First-principles data

Compound	Space group	System	Functional	Remark	Result
low-density non-crystalline InGaZnO4 (mass density 5.53 g/cm³)	-	O atom (bonded to 1 In, 1 Ga and 1 Zn; 3.62 Å from the defect) at an O vacancy holding one H (charge -1; as H on metal; the missing O was bonded to 1 In, 1 Ga and 2 Zn; nearest metals Zn at 1.9 Å, Ga at 1.9 Å, In at 2.3 Å, Zn at 2.4 Å and Ga at 3.5 Å)	r²SCAN	such values missed their lab check; a learned potential made the glass; it may ionize in a larger cell; metals trap two of the electrons, and in HSE06 such forms are almost never as stable as charge +1	NQCC C_Q for ¹⁷O 5.32 MHz; quadrupolar asymmetry parameter ηQ 0.64
gas-phase ion-pair formation e⁻ + SiH3(dmp) → SiH3⁻ + dmp⁺ (rearranged) + e⁻	-	dmp: 3-dimethylaminopropyl	CCSD(T)//ωB97X-D3(BJ)	not checked against measurements	thermochemical threshold at 0 K 7.21 eV
zinc- and zirconium-codoped wurtzite Al0.75Sc0.25N, with 4.17% and 4.17% of cation sites occupied, respectively	-	fully relaxed Al32Sc12Zr2Zn2N48 supercell, one special quasi-random structure	r²SCAN	the same calculation in r2SCAN+rVV10 missed its lab check	high-frequency dielectric constant perpendicular to the c axis 5.01; out-of-plane optical dielectric constant (parallel to c) 5.25
amorphous Al2O3 with 7.2 OH per nm²	-	MoCl5 adsorbed on a full inhibitor layer of bis(dimethylamino)dimethylsilane (bound by SiMe2(NMe2)2 + H* → SiC4H12N* + C2H7N; 1.8 per nm²), less one molecule per cell,, 1.11 nm² cell, gas at 10 Pa	transition-state theory on optB88-vdW//r²SCAN+rVV10	not checked against measurements; one patch of a glass that a learned potential made; the slab has a lower form; with estimated vibrations	log10 of the equilibrium fractional coverage of the molecular (non-dissociated) precursor state at 400 °C, ignoring its reactions -0.8
Ir	Fm-3m	in uniaxial strain normal to (110), lateral lattice held	r²SCAN	-	lowest phonon frequency at 6% tensile strain (small-supercell wavevectors, translational modes excluded, negative if imaginary) 1.89 THz; lowest phonon frequency at 9% tensile strain (small-supercell wavevectors, translational modes excluded, negative if imaginary) 0.43 THz
cubic rocksalt (B1) GaN with calcium and silicon substituting 4.17% and 4.17% of the cations, respectively	-	fully relaxed Ga44Ca2Si2N48 supercell, one special quasi-random structure	r²SCAN+rVV10	-	effective coordination number of Ga 5.8; average first-shell bond length of Ga 2.105 angstrom; effective coordination number of Si 6.0; average first-shell bond length of Si 1.958 angstrom; effective coordination number of Ca 6.0; average first-shell bond length of Ca 2.287 angstrom
Ru	No. 194	brittle cleavage parallel to the (01-12) crystallographic plane, cleaved between atomic layers spaced 0.53 Å apart	r²SCAN	-	bonds cut per unit area of the cleavage plane 58.4 per nm²; longitudinal stiffness coefficient C_nnnn along the plane normal n 619 GPa
bare Cu(111) slab	-	HfI4 adsorbed on a full inhibitor layer of acetic acid (bound by AcOH → C2H3O2* + ½ H2; 6.7 per nm²), less one molecule per cell,, 1.48 nm² periodic slab, gas held at 10 Pa	transition-state theory on rev-vdW-DF2//r²SCAN+rVV10	not checked against measurements; with estimated vibrations	log10 of the equilibrium fractional coverage of the molecular (non-dissociated) precursor state at 250 °C, ignoring its reactions -9.3
m-HfO2	-	Mo_{Hf} defect, charge 0, spin 1, about C1 symmetry, nucleus: O with 1 Mo at 2.01 Å and 2 Hf at 2.06 to 2.15 Å, 2.01 Å from the atom with the most spin	r²SCAN on HSE06 geometries	in a test radical the isotropic part was over 25% off the all-electron value	¹⁷O isotropic hyperfine coupling constant -4.11 MHz; electron–nuclear dipolar coupling constant T for ¹⁷O (A∥ = A_iso + 2T) -2.46 MHz
pristine Ru(0001) compared to a-SiO2 with a surface OH density of 4.1 per nm²	-	initial uptake of bis(cyclopentadienyl)ruthenium after the inhibitor aniline (100 Pa; a full layer wherever it stays), precursor partial pressure 10 Pa	transition-state theory on r²SCAN+rVV10 (no better than guessing on published processes)	this method missed its lab check on sticking probabilities; first steps on ideal surfaces, not a film's selectivity; one patch of a glass that a learned potential made; the slab has a lower form; this approach missed its lab check on selectivity; uptake on Ru(0001) may be too high	log10 of the uptake selectivity for Ru(0001) over SiO2 (ratio of rates) at 150 °C 18.2; log10 of the uptake selectivity for Ru(0001) over SiO2 (ratio of rates) at 250 °C 14.6; log10 of the uptake selectivity for Ru(0001) over SiO2 (ratio of rates) at 350 °C 12.2
methylated amorphous SiO2 with 2.8 Si-CH3/nm² and 1.4 OH/nm² (model of SiOCH)	-	reaction O-H* + SiHCl3 → O-SiHCl2* + HCl, 1.45 nm² periodic slab, gas held at 10 Pa	transition-state theory on HSE06-D3(BJ)//r²SCAN+rVV10	r2SCAN+rVV10 missed its lab check on sticking probabilities; a higher saddle may lie on the way; one patch of a glass that a learned potential made; the slab may have a lower form	Arrhenius activation energy referenced to the adsorbed state at 250 °C 0.91 eV; decadic logarithm of the rate coefficient in s⁻¹ for reaction out of the adsorbed state at 250 °C 2.4; log10 of the backward rate constant (s⁻¹) at 250 °C -0.1; log10 of the reactive uptake coefficient at 250 °C -8.5
N(CH3)2* + O* → CH3NCH2* + OH* step on the (110) surface of Mo	-	-	optB88-vdW//rev-vdW-DF2	the same calculation in rev-vdW-DF2 missed its lab check; a lower path, on which other bonds change too, may exist	reaction barrier referenced to the separately adsorbed reactants 1.43 eV
cerium-doped tetragonal-phase HfO2 (P42/nmc), doping level 6.25% of cation sites	-	Hf30Ce2O64 SQS supercell, one configuration, matched to the polar phase's (001) plane at -3% biaxial strain, own lowest-energy orientation	PBEsol	not checked against measurements	shortest edge length of the pseudo-cubic unit cell 4.894 angstrom; intermediate-length cell edge in the pseudocubic setting 5.090 angstrom; max(apc, bpc, cpc) 5.233 angstrom
NbCl5 adsorbed on H-terminated Si(100)-(2×1) with one H per dimer atom	-	non-dissociative adsorption, θ = 0.85 nm⁻²	r²SCAN+rVV10	not checked against measurements	adsorption energy, defined as E(adsorbate/surface) − E(surface) − E(free adsorbate) -0.73 eV
aqueous cleavage of the Si-Si bond of Si(SiH3)(PH2)(OH)-SiH3 (a cluster model of silicon with phosphorus) by OH⁻	-	1 M etchant, 3 more waters treated explicitly, associative channel	ωB97M-V/C-PCM//B3LYP-D4	this method missed its lab check; the change with temperature is unreliable	log10 of the per-bond transition state theory rate in s⁻¹ at 80 °C in 1 M etchant 4.4
an O vacancy near the interface of Al2O3 on Si(001)	-	0.2 Å into the amorphous Al2O3 from interface 1, the upper (001) face of Si against Al2O3, total charge 0, reaction: among the atoms of the O vacancy + H2, a step that breaks Si-Si, Al-O, O-Al, O-Al and H-H and forms Si-H, Si-H, Si-H and Al-H	r²SCAN+rVV10	one path at one site in one model; not checked against measurements	energy of the initial state with respect to the neutral site plus free H2 0.13 eV; energy of the reaction-path end point relative to the neutral site and H2 at infinite separation 0.68 eV
amorphous multicomponent oxide with In, Ga and Zn cations in a mole ratio of 3:1:2	-	In atom (bonded to 4 O at 2.04 to 2.14 Å), pristine structure from quench run 5	r²SCAN	such values missed their lab check, which had only other elements; a learned potential made the glass; the sign means little, as η is near 1	¹¹⁵In quadrupolar coupling constant C_Q 286 MHz; quadrupolar asymmetry parameter ηQ 0.98
elementary step CH3NH2* → CH2NH2* + H* at the Co/Si-terminated (110) surface of CoSi2	-	-	rev-vdW-DF2	this method missed its lab check	ETS − EIS, with the adsorbed reactant as initial state 1.16 eV; energy of the activated complex relative to the reactant in the gas phase -0.05 eV
Sc + I system (two neutral atoms in free space)	-	lowest electronic state found, classical scattering, repulsive part of the potential, vs. center-of-mass energy	scalar-relativistic CCSD(T)	not checked against measurements	transport cross section at 100 eV 5.02 Å²; transport cross section at 300 eV 2.98 Å²; transport cross section at 1000 eV 1.48 Å²
near-interface Ga dangling bond with three N back-bonds at SiO2 on both polar faces of Al0.25Ga0.75N	-	0.6 Å into the Al0.25Ga0.75N from interface 1, the metal face, (0001), of Al0.25Ga0.75N against SiO2, total charge 0, reaction: Ga• + HCl → Ga-Cl + H	LC-ωPBE	one path at one site in one model; the released atom ends up bonded, not free; an end point may not be fully relaxed; may include a change elsewhere in the stack; not checked against measurements	FS energy referenced to the separated reactants, neutral dangling bond and gas-phase HCl -0.09 eV; ΔE of reaction, isolated reactants to isolated products 0.71 eV
H-atom loss on electron ionization of gaseous AlH2(AsH3) (products: AlH(AsH3)⁺ + H + 2 e⁻)	-	-	CCSD(T)//ωB97X-D3(BJ)	not checked against measurements	thermochemical threshold at 0 K 9.37 eV
gas-phase electron-impact dissociative ionization TaF2Cl2 + e⁻ → Cl⁺ + TaF2Cl + 2e⁻	-	-	PBE0-D3(BJ)//ωB97X-D3(BJ)	not checked against measurements	thermochemical threshold at 0 K 17.29 eV
Ga + Sr system (two neutral atoms in free space)	-	pair energy minus the sum of the isolated-atom energies, lowest state found	scalar-relativistic LDA	not checked against measurements	E_int at R = 0.6 Å 1052.2 eV; E_int at R = 0.7 Å 580.3 eV; E_int at R = 0.8 Å 339.7 eV; E_int at R = 0.9 Å 210.8 eV; E_int at R = 1 Å 136.4 eV; E_int at R = 1.1 Å 90.39 eV
the reaction CH3C(C)O* → CH3CC* + O* on Al-terminated RuAl(100)	-	-	RPBE//rev-vdW-DF2	not checked against measurements	reaction energy at infinite separation of the adsorbed species 0.31 eV
sixth intermediate in the aqueous oxidation of the Ga-As bond of GaCl2(H2O)-AsH2 (a cluster model of GaAs) by Br2	-	3 further explicit waters, etchant at 1 mol/L, multistep oxidation; at this point: with the bond whole and a new group other than water on the metal after the oxidant has split	ωB97M-V/SMD//B3LYP-D4	-	Wiberg bond order (WBO) of the gallium–arsenic bond to the leaving group 0.67; charge of the central Ga in Knizia's intrinsic atomic orbital scheme 0.61 e; net atomic charge of the leaving As from IAO population analysis 0.66 e; WBI(Ga–Br, new bond) 0.90
amorphous multicomponent oxide with In, Ga and Zn cations in a mole ratio of 10:1:1	-	O atom (bonded to 3 In; 2.85 Å from the defect) at an O vacancy holding one H (charge -1; as H on metal; the missing O was bonded to 3 In; nearest metals In at 2.1 Å, In at 2.1 Å, In at 3.1 Å, In at 3.6 Å and Ga at 3.7 Å)	r²SCAN	not checked against measurements; a learned potential made the glass; it may ionize in a larger cell; metals trap two of the electrons, and in HSE06 such forms are almost never as stable as charge +1; includes a lasting rearrangement of the glass; without the cell's charged background, about 0.2 eV higher per unit of positive charge; with the core hole its sign may differ	initial-state O 1s binding energy relative to the average for oxygen in the defect-free film 0.22 eV; initial-state ΔBE(O 1s) vs. the same atom without the defect 0.22 eV
Rh(CO)2(a) → Rh(CO)(a) + CO(a), RhAl(110), Al/Rh termination	-	-	harmonic transition-state theory on optB88-vdW//rev-vdW-DF2	the same calculation in rev-vdW-DF2 missed its lab check on barriers	log10 k_fwd (s⁻¹) at 200 °C 6.5; log10 k_fwd (s⁻¹) at 300 °C 7.7; log10 k_fwd (s⁻¹) at 400 °C 8.5; log10 of the reverse rate coefficient in s⁻¹ per surface site at 300 °C, for unit coverages of the reacting species 9.8
gaseous Ni(CO)3(PF3)	-	name: tricarbonyl(trifluorophosphine)nickel	ωB97M-V//ωB97X-D3(BJ)	-	change in cation energy upon geometry optimization from the neutral structure -0.70 eV
amorphous In-Ga-Zn oxide (In:Ga:Zn = 1:3:2)	-	O atom (neighbours Ga at 1.83 Å (which has 4 O), Zn at 1.93 Å (4 O), Zn at 1.96 Å (4 O); 2.37 Å from the defect) at interstitial H (charge 0; as H on metal; nearest metals Zn at 1.8 Å, Ga at 1.9 Å, Ga at 2.8 Å, Ga at 2.8 Å and Zn at 3.1 Å)	r²SCAN	a learned potential made the glass; this form is never the stable one in HSE06	¹⁷O a_iso -31.0 MHz; smallest-magnitude principal value of the ¹⁷O hyperfine tensor 5.0 MHz; ¹⁷O hyperfine tensor eigenvalue of second-largest magnitude 6.0 MHz; ¹⁷O hyperfine tensor eigenvalue of greatest magnitude -104 MHz
MgO	Fm-3m	Pd on Mg's site	r²SCAN with HSE06 band edges	less sure for a partly filled d or f shell; the host's gap may be too narrow	(+2/+1) charge transition level above the VBM 1.91 eV; (+2/+1) charge transition level below the CBM 4.63 eV; (+1/0) charge transition level above the VBM 2.43 eV; (+1/0) charge transition level below the CBM 4.11 eV; (0/-1) charge transition level above the VBM 4.53 eV; (0/-1) charge transition level below the CBM 2.01 eV
gas-phase dissociative ionization e⁻ + SiMeEt → SiEt⁺ + CH3 + 2 e⁻	-	-	B2GP-PLYP-D3(BJ)//ωB97X-D3(BJ)	not checked against measurements	thermochemical threshold at 0 K 9.84 eV
single HF molecule on free-standing 1L h-BN with a triangular N-centred four-atom vacancy whose 6 edge atoms are replaced by O	-	-	r²SCAN+rVV10	-	ΔZPVE at the translocation transition state (free gas as reference) 0.077 eV